First-principles data

hydroxylated α-cristobalite SiO2(101) surface with a single-silanol density of 4.9 OH/nm², etch step (*NH)(*O)2SiF + H2O(g) → (*O)2SiF(OH)···*NH2 (H2O adding across the Si-N back bond; NH in place of one of the site's O neighbours), 1.63 nm² slab cell
functional: transition-state theory on RPBE//r²SCAN+rVV10
remark: r2SCAN+rVV10 missed its lab check on barriers
log10 of the rate per vacant site in s⁻¹ for barrier crossing from the gas phase, 1 Torr and 25 °C: -18.9
log10 of the rate per vacant site in s⁻¹ for barrier crossing from the gas phase, 1 Torr and 250 °C: -10.1
log10 of the rate per vacant site in s⁻¹ for barrier crossing from the gas phase, 1 Torr and 600 °C: -5.2
lg(k/s⁻¹) at 25 °C, reactant already adsorbed: -12.9
lg(k/s⁻¹) at 250 °C, reactant already adsorbed: -2.3
lg(k/s⁻¹) at 600 °C, reactant already adsorbed: 3.3

Si(111), with one OH on each top Si atom, reaction O-H* + HfCl4 → O-HfCl3* + HCl (first ligand exchange), in-plane supercell area 1.15 nm²
functional: transition-state theory on RPBE//r²SCAN+rVV10
remark: r2SCAN+rVV10 missed its lab check on barriers
log₁₀ of the rate of crossing the barrier from the gas, per free site, in s⁻¹, at p = 1 Torr and T = 300 °C: -10.1
log₁₀ of the rate of crossing the barrier from the gas, per free site, in s⁻¹, at p = 1 Torr and T = 400 °C: -8.7

otherwise H-terminated 3C-SiC(001)-(2×1) surface, reaction SiCl3CH3(g) → SiCl2CH3* + Cl* (dissociative adsorption) at the two atoms of one dimer (bare Si and bare Si), in-plane supercell area 1.52 nm²
functional: transition-state theory on HSE06-D3(BJ)//r²SCAN+rVV10
remark: r2SCAN+rVV10 missed its lab check on barriers
log₁₀ of the rate of crossing the barrier from the gas, per free site, in s⁻¹, at p = 1 Torr and T = 1100 °C: 2.9
log₁₀ of the rate of crossing the barrier from the gas, per free site, in s⁻¹, at p = 1 Torr and T = 1350 °C: 2.6
log₁₀ of the rate of crossing the barrier from the gas, per free site, in s⁻¹, at p = 1 Torr and T = 1600 °C: 2.5
common logarithm of the rate constant in s⁻¹ for the adsorbed reactant to cross the barrier at 1100 °C: 11.4
common logarithm of the rate constant in s⁻¹ for the adsorbed reactant to cross the barrier at 1350 °C: 11.5
common logarithm of the rate constant in s⁻¹ for the adsorbed reactant to cross the barrier at 1600 °C: 11.5

otherwise clean GaN(10-10) surface, reaction NH3(g) + C2H5* → NH2* + C2H6(g) (exchange with a surface group; the molecule's H atom bonds to the surface group's C atom, and the rest of the molecule stays on the surface) at a surface Ga atom, with an H-terminated N neighbour, 1.32 nm² supercell
functional: transition-state theory on rev-vdW-DF2//r²SCAN+rVV10
remark: not checked against measurements
log₁₀ of the rate of crossing the barrier from the gas, per free site, in s⁻¹, at p = 1 Torr and T = 700 °C: 2.0
log₁₀ of the rate of crossing the barrier from the gas, per free site, in s⁻¹, at p = 1 Torr and T = 900 °C: 2.1
log₁₀ of the rate of crossing the barrier from the gas, per free site, in s⁻¹, at p = 1 Torr and T = 1100 °C: 2.2
common logarithm of the rate constant in s⁻¹ for the adsorbed reactant to cross the barrier at 700 °C: 5.8
common logarithm of the rate constant in s⁻¹ for the adsorbed reactant to cross the barrier at 900 °C: 7.1
common logarithm of the rate constant in s⁻¹ for the adsorbed reactant to cross the barrier at 1100 °C: 8.0

amorphous InGaZnO4 with 6.9 × 10¹⁴ OH groups/cm², reaction O-H* + ZnMe2 → O-ZnMe* + CH4 (first ligand exchange), A_cell = 1.16 nm²
functional: transition-state theory on r²SCAN+rVV10
remark: this method missed its lab check on barriers; one patch of a glass that a learned potential made
base-10 logarithm of the forward reaction rate (s⁻¹ per vacant site) for the gaseous reactant at 1 Torr and 400 °C: 4.4
lg(k/s⁻¹) for passage over the barrier from the adsorbed state at 100 °C: 5.7
lg(k/s⁻¹) for passage over the barrier from the adsorbed state at 200 °C: 7.1
lg(k/s⁻¹) for passage over the barrier from the adsorbed state at 300 °C: 8.1
lg(k/s⁻¹) for passage over the barrier from the adsorbed state at 400 °C: 8.8

TiN(111) with Ti termination, clean, etch step CH3F(g) → CH3 (on 3 Ti) + F (on 3 Ti) (CH3F breaking its C-F bond), 0.93 nm² slab cell
functional: transition-state theory on RPBE//r²SCAN+rVV10
remark: not checked against measurements; its electronic state is in doubt; r2SCAN+rVV10's magnetism here may be an artefact
log10 of the rate per vacant site in s⁻¹ for barrier crossing from the gas phase, 1 Torr and 600 °C: 1.3

clean GaAs(110), reaction CCl4(g) → CCl3* + Cl* (dissociative adsorption; CCl3 goes to the As atom and Cl to the Ga atom) at two top atoms that face each other across a trough (bare Ga and bare As), 1.35 nm² cell
functional: transition-state theory on RPBE//r²SCAN+rVV10
remark: r2SCAN+rVV10 missed its lab check on barriers; its electronic state is in doubt; the path was followed in a higher electronic state
log₁₀ of the rate of crossing the barrier from the gas, per free site, in s⁻¹, at p = 1 Torr and T = 400 °C: -4.4
log₁₀ of the rate of crossing the barrier from the gas, per free site, in s⁻¹, at p = 1 Torr and T = 550 °C: -3.0
log₁₀ of the rate of crossing the barrier from the gas, per free site, in s⁻¹, at p = 1 Torr and T = 700 °C: -2.1

(100)-oriented Si0.5Ge0.5 with a 2×1 surface whose dimer atoms each carry one Cl, etch step (*Ge)(*Si)GeCl2 + H(g) → (*Ge)GeHCl2 + *Si• (H• breaking the Ge-Si back bond, from the Ge side; once the site has reacted with 1 Cl2), at a site with one Ge that starts bonded to Cl at 2.18, Cl at 2.27, Si at 2.44 and Ge at 2.52 Å, whose 2.44 Å bond breaks, 1.22 nm² cell
functional: transition-state theory on HSE06-D3(BJ)//r²SCAN+rVV10 with a ωB97M-V cluster correction
remark: r2SCAN+rVV10 missed its lab check on barriers; a lower path may exist; for an etchant aimed at that atom, though a free one may go elsewhere; includes the strain of a crowded layer; one random arrangement of the alloy; semilocal DFT tends to lower or remove radicals' barriers
base-10 logarithm of the reaction rate in s⁻¹ per unoccupied site, starting from the gaseous reactant at 1 Torr and 25 °C: 1.9
base-10 logarithm of the reaction rate in s⁻¹ per unoccupied site, starting from the gaseous reactant at 1 Torr and 250 °C: 3.5
base-10 logarithm of the reaction rate in s⁻¹ per unoccupied site, starting from the gaseous reactant at 1 Torr and 600 °C: 4.3

otherwise Cl-covered Ge(001) with a (2×1) reconstruction, reaction SiH3Cl(g) → SiH2Cl* + H* (dissociative adsorption) at the two atoms of one dimer (bare Ge and bare Ge), in-plane supercell area 2.56 nm²
functional: transition-state theory on rev-vdW-DF2//r²SCAN+rVV10
remark: r2SCAN+rVV10 missed its lab check on barriers
log₁₀ of the rate of crossing the barrier from the gas, per free site, in s⁻¹, at p = 1 Torr and T = 300 °C: -0.2
log₁₀ of the rate of crossing the barrier from the gas, per free site, in s⁻¹, at p = 1 Torr and T = 400 °C: 0.1
log₁₀ of the rate of crossing the barrier from the gas, per free site, in s⁻¹, at p = 1 Torr and T = 500 °C: 0.4
common logarithm of the rate constant in s⁻¹ for the adsorbed reactant to cross the barrier at 300 °C: 6.6
common logarithm of the rate constant in s⁻¹ for the adsorbed reactant to cross the barrier at 400 °C: 7.5
common logarithm of the rate constant in s⁻¹ for the adsorbed reactant to cross the barrier at 500 °C: 8.1

sixfold-coordinated site on ScF3(100), ligand transfer F* + SiCl4 → Cl* + SiFCl3, which hands Cl to a top Sc atom (originally bonded to 6 F), 1.62 nm² slab cell
functional: transition-state theory on ωB97M-V//r²SCAN+rVV10
remark: r2SCAN+rVV10 missed its lab check on barriers
log10 of the rate per vacant site in s⁻¹ for barrier crossing from the gas phase, 1 Torr and 150 °C: 4.4
log10 of the rate per vacant site in s⁻¹ for barrier crossing from the gas phase, 1 Torr and 250 °C: 3.7
log10 of the rate per vacant site in s⁻¹ for barrier crossing from the gas phase, 1 Torr and 350 °C: 3.2
lg(k/s⁻¹) at 150 °C, reactant already adsorbed: 8.5
lg(k/s⁻¹) at 250 °C, reactant already adsorbed: 9.1
lg(k/s⁻¹) at 350 °C, reactant already adsorbed: 9.5

amorphous Si2N2O surface bearing 1.7 NH2 groups, 3.4 OH groups and 3.4 NH groups per square nanometer, etch step (*NH)2(*O)SiF + HCl(g) → (*NH)(*O)SiClF + *NH2 (HCl breaking the Si-N back bond), site: Si, initial bonds (Å): F 1.59, O 1.64, N 1.69, N 1.71, bond broken: 1.71 Å, cell area: 1.18 nm²
functional: transition-state theory on rev-vdW-DF2//r²SCAN+rVV10
remark: r2SCAN+rVV10 missed its lab check on barriers; a higher saddle may lie on the way; its edge-sharing tetrahedra may be unusually reactive; one patch of a glass that a learned potential made; one site of one small amorphous model; the saddle covers only a later part of the step; the surface is metastable, as it has a lower form
base-10 logarithm of the reaction rate in s⁻¹ per unoccupied site, starting from the gaseous reactant at 1 Torr and 250 °C: -0.7
base-10 logarithm of the reaction rate in s⁻¹ per unoccupied site, starting from the gaseous reactant at 1 Torr and 600 °C: 0.3

hydroxylated MgO(111), with 13.1 bridging OH per nm², reaction O-H* + Si2Cl6 → O-Si(SiCl3)Cl2* + HCl (first ligand exchange; SiCl3 = trichlorosilyl), 0.91 nm² cell
functional: transition-state theory on rev-vdW-DF2//r²SCAN+rVV10
remark: r2SCAN+rVV10 missed its lab check on barriers
base-10 logarithm of the forward reaction rate (s⁻¹ per vacant site) for the gaseous reactant at 1 Torr and 200 °C: -1.6
base-10 logarithm of the forward reaction rate (s⁻¹ per vacant site) for the gaseous reactant at 1 Torr and 300 °C: -1.3
base-10 logarithm of the forward reaction rate (s⁻¹ per vacant site) for the gaseous reactant at 1 Torr and 400 °C: -1.1
log10 k_forward in s⁻¹ out of the initial state at 100 °C: 6.1
log10 k_forward in s⁻¹ out of the initial state at 200 °C: 7.3
log10 k_forward in s⁻¹ out of the initial state at 300 °C: 8.1